{"compound": "amorphous SiO2 with 4.1 OH per 100 Å² of surface", "system": "MoF6 adsorbed on a full inhibitor layer of trimethoxy(propyl)silane (bound by Si(nPr)(OMe)3 + H* → SiC5H13O2* + CH4O; 2.8 per nm²), 1.45 nm² cell", "method": "rev-vdW-DF2//r2SCAN+rVV10", "remark": "not checked against measurements; one patch of a glass that a learned potential made; the slab has a lower form", "energy of molecular adsorption, with negative values meaning bound [eV]": -0.20}